| Compound | Space group | System | experiment | Functional | Remark | Result |
|---|---|---|---|---|---|---|
| tetragonal Al5RhTi | P4/mmm | - | - | HSE06 | - | c33 239.0 GPa; c44 71.23 GPa; Poisson's ratio (Hill) 0.255; isotropic aggregate V_P 7.223 km/s; transverse elastic wave velocity in the polycrystal 4.140 km/s; Debye temperature derived from elastic moduli 544.3 K |
| monoclinic AlAsGa3N3 | Pm | ε_biax = +2.4% in the (001) plane, all other strains zero | - | PBEsol | without LO-TO splitting | maximum zone-center phonon frequency (no LO-TO splitting) 577 cm-1 |
| LaPbSbO6 | P312 | - | - | r2SCAN | without LO-TO splitting | maximum zone-center phonon frequency (no LO-TO splitting) 658 cm-1 |
| Au | Fm-3m | +3% uniaxial strain along [001] | unstrained Au (Fm-3m): plasma energy = 9 eV, plasma energy = 9.1 eV (Drude model parameter), plasma energy = 9.02 eV (Drude fit to measurements, epsilon infinity taken as 1) | r²SCAN+SOC | - | D(E) averaged from about 0.2 eV below to about 0.2 eV above E_F 0.282 states/eV per atom; Fermi velocity averaged over the Fermi surface 13.57 10⁵ m/s; Drude plasma energy ħω_p averaged over directions 8.899 eV; in-plane Drude plasma frequency 8.898 eV; bare c-axis plasma frequency ω_p,c 8.901 eV; ρ × λ (directional average) 8.513 10⁻¹⁶ Ω m² |
| 2H-AlAuO2 | - | - | - | MACE-MPA-0 (machine-learned potential) | - | volume per atom 11.5 Å^3/atom |
| trigonal BaCu2MgO8V2 | P-3 | - | - | PBEsol | - | volume per atom 12.2 Å^3/atom |
| monoclinic tungsten trifluoride | C2/m | +2.4% isotropic strain within the (001) plane | - | TM | - | computed E_g (direct) 0.600 eV |
| rhombohedral AlClS | R3m | - | - | HSE06+D3(BJ) | - | computed bandgap 4.86 eV |
| cubic silicon | Ia-3 | - | band gap = 0.03 eV (BC8, direct) | SCAN | - | computed bandgap 0.00 eV |
| tetragonal Ga2LaNiRh | I-4m2 | - | - | HSE06 | without LO-TO splitting | maximum zone-center phonon frequency (no LO-TO splitting) 260 cm-1 |
| rhombohedral GdS2Tl | R-3m | - | - | PBEsol+U+SOC | - | magnetic moment 1.74 Bohr magnetons per atom |
| Cs4OBrI | I4mm | - | - | LDA | doubtful: it includes the strain energy of another functional's geometry | formation energy -1.63 eV atom⁻¹ |
| orthorhombic IrV | Pmma | - | - | r²SCAN+SOC | - | D(E) averaged from about 0.2 eV below to about 0.2 eV above E_F 1.292 states/eV per atom; Fermi velocity averaged over the Fermi surface 2.745 10⁵ m/s |
| trigonal Cu3In2Ni | P-3m1 | -1.2% isotropic strain within the (10-10) plane | - | BLYP | - | volume per atom 15.8 Å^3/atom |
| trigonal Hf2S4Te2Zr | P3m1 | - | - | r²SCAN+rVV10 | without LO-TO splitting | maximum zone-center phonon frequency (no LO-TO splitting) 314 cm-1 |
| In3SnPb2Sb3 | R3 | - | - | PBEsol | - | formation energy 0.01 eV atom⁻¹ |